Ni3Sb [Pm-3m] / PET-OMat-S (machine-learned potential) / polycrystalline longitudinal sound velocity 5.119 km s⁻¹ / speed of sound (shear waves, polycrystal) 2.569 km s⁻¹ / ΘD (elastic) 365.9 K
HfScIr2 [P4_2/mmc], uniaxially strained by +3.6% along [100] / r2SCAN meta-GGA / strain-induced change in total energy -6.568 meV per atom / uniaxial tensile stress (negative in compression) 1.623 GPa
MgSn5O6 [P4mm], (001) in-plane biaxial strain of -1% / r2SCAN+D3(BJ) / strain along the (001) plane normal 0.908 %
ordered Ga0.5Al0.5As [P3m1] / rSCAN / calculated bandgap 1.19 eV
FeSc2Si2 [P4/mbm] / PET-OMat-S (machine-learned potential) / c11 111.8 GPa / c12 166.7 GPa / c13 83.46 GPa / c33 188.4 GPa / c44 96.41 GPa
TlVF8 [Amm2], uniaxially strained by -1% along [001] / CHGNet 0.3.0+D3(BJ) (machine-learned potential) / atomic volume 13.8 Å^3/atom
post-perovskite CaPtO3, +1.5% shear, axes [100] and [010] / HSE06 hybrid DFT / calculated bandgap 3.02 eV
InGa3BP5 [R3m], (11-20) in-plane biaxial strain of -0.75% / GW (G0W0@r2SCAN) / calculated Eg (direct) 0.874 eV